rev-vdW-DF2 gives the reaction cyclo[CH(SiI2)CHCHCHCH]* → cyclo[CH(SiI)CHCHCHCH]* + I* on Si-terminated Mo3Si(110) (remark: not checked against measurements) a ΔE_r (each adsorbed species calculated separately) of 0.18 eV.
r²SCAN gives substitutional Sb on Si sites at the Σ11 (113)[1-10] symmetric tilt grain boundary of fluorite-type NiSi2 (1 solute atom per 0.72 nm²) (remark: not checked against measurements) a ΔW_sep per solute atom (Rice-Wang), as-cleaved solute site, negative for embrittlement of -0.74 eV, a ΔW_sep (solute at its as-cleaved surface site) of -0.16 J/m2 and an E(solute at its as-cleaved free-surface site) − E(solute substituted in bulk NiSi2) of -2.44 eV.
r2SCAN+rVV10 gives stepped Cu(100) with a single Cu adatom and a close-packed step having Co at every second edge position (remark: the added element's arrangement is assumed) an E_step − E_terrace (adatom at the lower step edge) of -0.513 eV.
RPBE at r2SCAN's lattice predicts that the N_C defect in 4H-SiC (4H polytype, charge state +1, C_3v symmetry) has an average N–Si bond length over 4 bonds to the defect N of 1.910 Å.
harmonic transition-state theory on r2SCAN+rVV10//rev-vdW-DF2 gives the reaction cyclo[CH(SiCl)CHCHCHCH]* → cyclo[CH(Si)CHCHCHCH]* + Cl* on Si-terminated hexagonal MoSi2(10-11) (remark: the same calculation in rev-vdW-DF2 missed its lab check on barriers) a lg(k_fwd/s⁻¹) at 200 °C of 8.7, a lg(k_fwd/s⁻¹) at 300 °C of 9.4, a lg(k_fwd/s⁻¹) at 400 °C of 9.8 and a log₁₀(k_−1/s⁻¹), reverse step, per site with θ = 1 for each reacting adsorbate, T = 300 °C of 4.4.
r2SCAN ΔSCF predicts that an O atom (neighbours Ga at 1.84 Å (which has 4 O), In at 2.06 Å (4 O), In at 2.22 Å (6 O); 2.46 Å from the defect) at an O vacancy (charge +2; the missing O was bonded to 2 In and 1 Ga; nearest metals Ga at 2.1 Å, In at 2.5 Å, In at 2.5 Å, Ga at 2.6 Å and Ga at 3.3 Å) in amorphous form of InGaZnO4 (remark: not checked against measurements; a learned potential made the glass; without the cell's charged background, about 0.2 eV higher per unit of positive charge) has an O 1s BE shift vs. mean O BE of the defect-free film of 0.32 eV.
TASK on r2SCAN geometries predicts that heavily gallium-doped 4H-SiC (P6_3mc) with 1.56% silicon-site substitution (7.6×10²⁰ cm⁻³) (periodically repeated neutral dopants, h site coordinated by 4 C, r2SCAN lattice constants of the pristine host, site symmetry 3m, no SOC) (remark: the same calculation in HSE06 missed its lab check; another form is close in energy, and other methods may prefer it) has a m*_opt (holes) of 1.12 m₀ and a bare plasma frequency ω_p of 0.967 eV.
ωB97M-V//ωB97X-D3(BJ) predicts that gaseous SCl2 (name: sulfur dichloride) has an adiabatic IP of 9.43 eV and an electron affinity E(optimized neutral) − E(optimized anion) of 1.95 eV.
LAK + Boltzmann transport with a constant mean free path predicts that Sc3P2 (Pnma) (r2SCAN-relaxed structure, b < a < c) (remark: the same calculation in r2SCAN missed its lab check; the mean Hall coefficient's sign depends on the scattering that is assumed; so anisotropic that a polycrystal's value can lie far from the mean) has a 295 K ordinary Hall coeff. (low field, B along a, − for electrons, + for holes) of -3.23 ×10⁻¹⁰ m³/C, an ordinary Hall effect (OHE) coefficient in a weak b-axis magnetic field at 295 K (negative for electrons) of -3.31 ×10⁻¹⁰ m³/C, an ordinary part of the weak-field Hall coefficient at 295 K for H//c (R_H < 0 if electron-like) of -3.49 ×10⁻¹⁰ m³/C and a directionally averaged low-field Hall coefficient R_0 at T = 295 K of -3.35 ×10⁻¹⁰ m³/C.
rev-vdW-DF2//r2SCAN+rVV10 predicts that the removal of one surface atom as AlH3(g) on initially bare Al(111), after adsorbing 3.6 H per nm² (0.83 nm² cell) (remark: not checked against measurements; an upper bound) has an energy of removal at the most favourable site found, using surface ligands where any are needed of 1.11 eV.
r2SCAN+rVV10 predicts that the band of the bend of OH bonded to three In (the higher in wavenumber of 2 such; one mode per cell) at the reacting site after the step O-H* + MoO2Cl2 → O-MoO2Cl* + HCl on hydroxylated (111) surface of bixbyite In2O3 with a bridging OH density of 3.4 nm⁻² (1.8 nm² surface cell) (remark: not checked against measurements; the product may have lower forms) has an out-of-plane IR intensity per cell of 0.0 km/mol.
ωB97M-V//ωB97X-D3(BJ) gives the gas-phase dissociative ionization e⁻ + ReO3Cl → ReO3 + Cl⁺ + 2 e⁻ (remark: not checked against measurements) a thermochemical onset at 0 K of 17.07 eV.